DFT results

| Formula | Case | Method | H...O separation to the closest acceptor toward which the O-H bond is directed [Å] | O···O separation in the O–H···O contact with the nearest acceptor that the bond faces [Å] | ∠O–H···O (nearest acceptor faced by O–H) [°] |
|---|---|---|---|---|---|
| theta-Al₂O₃ | Va_Al–Hᵢ, charge -2, Cs symmetry, atom: the defect's H, with 1 O as neighbours | r2SCAN | 2.18 | 2.97 | 138 |